First-principles data

Calculations on tin at the phosphorus position (SnP) in hexagonal Ca3Sr3As4P2 [No. 189] (1-in-6 replacement) with DFT (LDA) (remark: doubtful) yield a net μ_spin per cell of 0.002 μB and a largest local magnetic moment (spin contribution) of 0.000 μB.
Calculations on neutral interstitial hydrogen (H_i) in monoclinic barium titanate (BaTiO3) [No. 12] (30-atom simulation cell) with MS0 yield a net μ_spin per cell of 0.999 μB and a largest local magnetic moment (spin contribution) of 0.710 μB.
With DFT-r2SCAN, we obtain for arsenic at the tellurium position (AsTe) (site 2 of 3) in monoclinic HgCd4Se2Te3 [No. 8] (1-in-9 replacement) (remark: doubtful: the moment doesn't fit the electron count, so bands are partly filled on this k-mesh) a net μ_spin per cell of 0.555 μB and a largest local magnetic moment (spin contribution) of 0.090 μB.
Calculations on Si substituting for As in AsSBr [P21/m] (1 in 8) with r2SCAN+D3(BJ)-ATM yield a net μ_spin per cell of 1 μB and a largest local magnetic moment (spin contribution) of 0.304 μB.
Calculations on tungsten at the niobium position (WNb) in orthorhombic NbAgCs2Se4 [No. 70] (1-in-4 replacement) with DFT-PBEsol yield a net μ_spin per cell of 1 μB and a largest local magnetic moment (spin contribution) of 0.507 μB.
Calculations on a neutral vacant silicon site (VSi) in orthorhombic TiMg2SiN4 [No. 31] (32-atom simulation cell) with DFT-PBEsol yield a net μ_spin per cell of 4 μB and a largest local magnetic moment (spin contribution) of 0.538 μB.
With DFT-HSE06, we obtain for antimony at the selenium position (SbSe) in a sheet of In2S2Se (11.1% Sb doping) (remark: doubtful) a net μ_spin per cell of 1 μB.
Calculations on a neutral platinum antisite on the lanthanum site (PtLa) in monoclinic PtNiLa2O6 [No. 12] (30-atom simulation cell) with r2SCAN+rVV10 (remark: not the ground state; doubtful) yield a net μ_spin per cell of 7 μB.
Calculations on tellurium at the chlorine position (TeCl) (site 1 of 2) in tetragonal ordered RbCl0.75Br0.25 [No. 139] (1-in-15 replacement) with DFT-r2SCAN yield a net μ_spin per cell of 1 μB and a largest local magnetic moment (spin contribution) of 0.744 μB.
Calculations on beryllium at the silicon position (BeSi) in β-silicon nitride (1-in-18 replacement) with DFT-PBEsol (remark: doubtful: the moment doesn't fit the electron count, so bands are partly filled on this k-mesh) yield a net μ_spin per cell of 1.009 μB and a largest local magnetic moment (spin contribution) of 0.299 μB.
With vdW-DF2, we obtain for tin at the aluminum position (SnAl) (site 4 of 5) in trigonal Al5InAs4Sb2 [No. 156] (1-in-20 replacement) (remark: doubtful: the moment doesn't fit the electron count, so bands are partly filled on this k-mesh) a net μ_spin per cell of 0.657 μB and a largest local magnetic moment (spin contribution) of 0.084 μB.
With r2SCAN+D4, we obtain for phosphorus at the sulfur position (PS) (next to 3 Ca and 3 Sb) in rhombohedral Ca3Sb2S4Te2 [No. 166] (1-in-16 replacement) a net μ_spin per cell of 1 μB and a largest local magnetic moment (spin contribution) of 0.207 μB.
Calculations on a neutral vacant aluminum site (VAl) in cubic AlNaCs2F6 [No. 225] (40-atom simulation cell) with DFT-r2SCAN yield a net μ_spin per cell of 3 μB and a largest local magnetic moment (spin contribution) of 0.383 μB.
Calculations on boron at the silicon position (BSi) in orthorhombic Ba2SiSe4 [No. 40] (1-in-4 replacement) with SOGGA11 yield a net μ_spin per cell of 1 μB and a largest local magnetic moment (spin contribution) of 0.174 μB.
With rVV10, we obtain for gadolinium at the indium position (GdIn) in trigonal InSiTe3 [No. 162] (1-in-6 replacement) a net μ_spin per cell of 7 μB and a largest local magnetic moment (spin contribution) of 6.953 μB.
With DFT (LDA), we obtain for a neutral native arsenic interstitial (As_i) in trigonal Mg2CaPAs [No. 156] (30-atom simulation cell) (remark: doubtful) a net μ_spin per cell of 0.421 μB and a largest local magnetic moment (spin contribution) of 0.121 μB.
Calculations on tellurium at the bromine position (TeBr) in rhombohedral Ca4N2BrI [No. 166] (1-in-4 replacement) with EV93 (remark: doubtful: the moment doesn't fit the electron count, so bands are partly filled on this k-mesh) yield a net μ_spin per cell of 0.738 μB and a largest local magnetic moment (spin contribution) of 0.111 μB.
Calculations on iron at the silicon position (FeSi) in chalcopyrite cadmium silicon arsenide (25% Fe doping) with DFT-PBEsol (remark: doubtful: the moment doesn't fit the electron count, so bands are partly filled on this k-mesh) yield a net μ_spin per cell of 2.385 μB and a largest local magnetic moment (spin contribution) of 2.010 μB.
Calculations on copper at the silicon position (CuSi) in pyrochlore indium disilicate (1-in-8 replacement) with r2SCAN+rVV10 yield a net μ_spin per cell of 1 μB and a largest local magnetic moment (spin contribution) of 0.510 μB.
With DFT-r2SCAN, we obtain for nitrogen at the oxygen position (NO) (4-fold site) in triclinic Ru2CaBaO8 [No. 2] (1-in-24 replacement) a net μ_spin per cell of 11 μB and a largest local magnetic moment (spin contribution) of 0.921 μB.
With DFT-HSE06, we obtain for vanadium at the aluminum position (6-fold site) in δ-Al3Pd2 (1-in-18 replacement) (remark: doubtful) a net μ_spin per cell of 2.923 μB.
With DFT-r2SCAN, we obtain for mercury at the indium position (HgIn) in cubic PtGa2In6O8 [No. 225] (1-in-12 replacement) a net μ_spin per cell of 1 μB and a largest local magnetic moment (spin contribution) of 0.047 μB.
Calculations on Lu substituting for Eu (site 2 of 2) in Eu2SiS4 [P21/m] (12.5% Lu) with DFT-r2SCAN (remark: doubtful) yield a net μ_spin per cell of 49.33 μB and a largest local magnetic moment (spin contribution) of 6.918 μB.
With DFT (LDA), we obtain for Ga substituting for Pb in alpha-PbO2 [Pbcn] (1 in 8) a net μ_spin per cell of 1.074 μB and a largest local magnetic moment (spin contribution) of 0.493 μB.
With AM05+U, we obtain for I substituting for Se (next to 3 Cr and 1 Mn) in Mn2Cr3AlSe8 [R-3m] (1 in 16) a net μ_spin per cell of 39 μB and a largest local magnetic moment (spin contribution) of 4.501 μB.
With rVV10, we obtain for mercury at the indium position (HgIn) (4-fold site) in monoclinic ordered In1.5Al0.5Se3 [No. 8] (1-in-12 replacement) (remark: doubtful) a net μ_spin per cell of 0.986 μB.
With DFT-r2SCAN, we obtain for chromium at the vanadium position (Cr_V) in rhombohedral VBaS2O8 [No. 148] (1-in-4 replacement) a net μ_spin per cell of 13 μB and a largest local magnetic moment (spin contribution) of 3.399 μB.
With r2SCAN+D3(BJ), we obtain for a neutral tellurium antisite on the iodine site (TeI) in trigonal ScTeI [No. 156] (27-atom simulation cell) (remark: doubtful) a net μ_spin per cell of 0.204 μB and a largest local magnetic moment (spin contribution) of 0.038 μB.
With HISS, we obtain for Ta substituting for Sn in rock-salt SnTe [Fm-3m] (1 in 16) a net μ_spin per cell of 3 μB and a largest local magnetic moment (spin contribution) of 1.968 μB.
Calculations on indium at the germanium position (InGe) in post-perovskite magnesium metagermanate [No. 63] (25% In doping) with WC yield a net μ_spin per cell of 1 μB and a largest local magnetic moment (spin contribution) of 0.200 μB.
Calculations on As substituting for S (site 4 of 8) in ZrSn3S8 [P3m1] (1 in 24) with DFT (LDA) (remark: doubtful: the moment doesn't fit the electron count, so bands are partly filled on this k-mesh) yield a net μ_spin per cell of 0.761 μB and a largest local magnetic moment (spin contribution) of 0.120 μB.
With DFT-PBEsol, we obtain for I substituting for Cl in a sheet of OsO2Cl2 (1 in 8) (remark: doubtful) a net μ_spin per cell of 1.814 μB and a largest local magnetic moment (spin contribution) of 0.329 μB.